HgGe2S2 (R-3m), (11-20)-oriented surface, film 5.4 angstroms in thickness
functional: DFT (PBEsol)
ionization potential (IP): 5.1 eV

palladium selenide (Pd2Se3), isolated sheet
functional: HLE16
ionization potential (IP): 6.5 eV

SrCoSeO6 (P312), (11-20)-oriented surface, film 4.9 angstroms in thickness
functional: hybrid DFT (HSE06)
ionization potential (IP): 8.2 eV

BiNO4 (Aem2), isolated sheet, 1 monolayer
functional: rVV10
ionization potential (IP): 8.2 eV

sodium lithium strontium phosphide (Na2Li2SrP2) (R-3m), (11-20)-oriented surface, film 8.8 angstroms in thickness
functional: DFT (PBEsol)
ionization potential (IP): 3.4 eV

zinc hafnium oxide (Zn2HfO4) (Pbam), (010)-oriented surface, film 9.6 angstroms in thickness
functional: DFT (LDA)
ionization potential (IP): 6.3 eV

copper oxide (Cu2O) (P4_32_12), (101)-oriented surface, film 7.0 angstroms in thickness
functional: DFT (PBEsol)
remark: doubtful: the cells may differ in a second way, such as a distortion that only some of them made, so their differences needn't come from the stated change
ionization potential (IP): 5.1 eV
observed: Cu2O (Pn-3m): ionisation energy = 5.4 eV

TiS2I2, isolated sheet
functional: optPBE-vdW
ionization potential (IP): 6.0 eV

Hf3Ti2S5Se5 (Cm), isolated sheet, 1 monolayer
functional: optB88-vdW
ionization potential (IP): 5.9 eV

KCN6O2 (P-1), (010)-oriented surface, film 12.1 angstroms in thickness
functional: DFT (r2SCAN)
ionization potential (IP): 6.6 eV

Cd3Se2Te (Imm2), (010)-oriented surface, film 6.6 angstroms in thickness
functional: DFT (r2SCAN)
ionization potential (IP): 5.5 eV

SiAs, neutral Vac_{Si} (site 2 of 3) in a sheet, supercell of 36 atoms
functional: mBEEF
ionization potential (IP): 5.4 eV

molybdenum gallium oxide (MoGaO3) (C2/c), (110)-oriented surface, film 13.4 angstroms in thickness
functional: r²SCAN+rVV10
remark: not the ground state
ionization potential (IP): 4.5 eV

B4NP2As (Cm), (010)-oriented surface, film 6.1 angstroms in thickness
functional: hybrid DFT (HSE06)
ionization potential (IP): 6.1 eV

calcium chromium nitride (Ca2CrN3) (P-1), (100)-oriented surface, film 14.1 angstroms in thickness
functional: DFT (PBEsol)
ionization potential (IP): 2.6 eV

K2PbSSe (P2_1/m), (010)-oriented surface, film 8.6 angstroms in thickness
functional: DFT (r2SCAN)
ionization potential (IP): 3.8 eV

PdSe6I2 (P-1), isolated sheet, 4 layers thick
functional: EV93
ionization potential (IP): 5.2 eV

cesium rubidium lanthanum oxide (CsRbLa2O4) (P-6m2), (11-20)-oriented surface, film 9.3 angstroms in thickness
functional: HSEsol
ionization potential (IP): 3.3 eV

strontium lanthanum silver selenide (SrLaAgSe3) (P2_1/m), (100)-oriented surface, film 15.3 angstroms in thickness
functional: hybrid DFT (HSE06)
ionization potential (IP): 5.6 eV

In4SeS3, isolated sheet
functional: DFT (r2SCAN)
remark: doubtful
ionization potential (IP): 6.4 eV

ScBiS2, (010) film, about 7 Å thick ({11-20} on the underlying hexagonal axes), with Lu for the outermost Sc
functional: DFT (r2SCAN)
ionization potential (IP): 3.8 eV

Cu2GeS2Se (Imm2), (010)-oriented surface, film 11.2 angstroms in thickness
functional: r²SCAN+D3(BJ)
ionization potential (IP): 4.7 eV

In4PAs3 (Pmn21), (100) surface, 8.5 Å film
functional: DFT (r2SCAN)
ionization potential (IP): 5.2 eV

BeHgS2 (Pna21), (100) surface, 6.4 Å film
functional: DFT (PBEsol)
ionization potential (IP): 6.2 eV

CdZn2Se3 (P31m), (10-10) surface, 6.1 Å film
functional: DFT (PBEsol)
ionization potential (IP): 5.8 eV

Ra2LaOsO6 (Fm-3m), (110) surface, 12.2 Å film
functional: hybrid DFT (HSE06)
remark: not the ground state
ionization potential (IP): 3.8 eV

barium cadmium bismuth fluoride (BaCdBiF), thin film exposing the (100) face, with a thickness of about 9 Å, orientation given in the ordered crystal's own axes
functional: DFT (r2SCAN)
ionization potential (IP): 2.9 eV

molybdenum zinc indium fluoride (MoZnInF6) (P312), (11-20)-oriented surface, film 11.0 angstroms in thickness
functional: HSE12s
ionization potential (IP): 6.3 eV

Cd2SeTe (Pmn2_1), (110)-oriented surface, film 8.0 angstroms in thickness
functional: DFT (LDA)
ionization potential (IP): 5.6 eV

strontium manganese zirconium nitride (SrMnZrN3) (P2_1/m), (110)-oriented surface, film 9.0 angstroms in thickness
functional: hybrid DFT (HSE06)
remark: doubtful
ionization potential (IP): 3.2 eV

CuGe3As4 (Pmn2_1), (110)-oriented surface, film 10.4 angstroms in thickness
functional: hybrid DFT (HSE06)
ionization potential (IP): 4.9 eV

GaAl3PSb3 (R3m), (11-20)-oriented surface, film 10.6 angstroms in thickness
functional: hybrid DFT (HSE06)
ionization potential (IP): 5.3 eV